| Formula | System | Method | Remark | Result |
|---|---|---|---|---|
| reaction Ru(Me-amd)2(CO)2* + H* → Ru(Me-amd)(CO)2* + HMe-amd* on Ru(0001) precovered with 10.1 H per nm² | 1.59 nm² cell, HMe-amd: N,N'-dimethylacetamidine, Me-amd: N,N'-dimethylacetamidinate | RPBE//rev-vdW-DF2 | the search may have missed a lower arrangement of the layer; the clean surface's value is doubtful; the barrier may be too low, as DFT didn't follow the whole path; the clean surface was searched harder than the layer; the clean surface's cell may differ in width | E_TS(covered) − E_TS(clean), both relative to the gas phase 1.16 eV |
| ZrO₂:Zn (Pca2₁, 3.12% cation-site substitution, 1.56% of O sites vacant for charge balance) | Zr₃₁ZnO₆₃ SQS (one configuration), (111) film strained biaxially by 0%, collective polarization reversal, o-t-o path | r2SCAN+rVV10 | - | average anion displacement relative to the cations 0.533 Å; effective charge per anion over the polarization reversal path -1.97 e |
| S_Al at the coincidence-site-lattice interface between Al-terminated θ-CuAl₂(001) and Ta-terminated WC-type TaN(0001) | one impurity atom per 1.08 nm², near-coincidence match of 3:15 surface cells, in-plane rotation 15°, misfit accommodated by straining TaN 0.1% and -3.7% | r2SCAN | not checked against measurements; an idealized interface, with no sites tried inside the TaN; the host has moments that may be an artifact; the conductor would break within itself first; the fracture surfaces are metastable | surface segregation energy of a substitutional solute from bulk CuAl₂ onto the CuAl₂ fracture surface (< 0 when bound) -2.91 eV |
| Sn-doped Sr₅Ti₄O₁₃ (Ruddlesden-Popper phase, 2 Ti replaced per 2 formula units) | lowest arrangement found, stress-free, space group Cc, the ideal Ruddlesden-Popper cell's axes a ≤ b, single domain at 0 K and fixed strain | PBEsol | the same calculation in r2SCAN+rVV10 missed its lab check; functionals disagree over twofold along one direction; functionals disagree on whether it's polar; the cell is polar, so this may be a frozen ferroelectric's response | minimum principal static relative permittivity 28.2; intermediate principal value of the static permittivity tensor 131; maximum principal static relative permittivity 153 |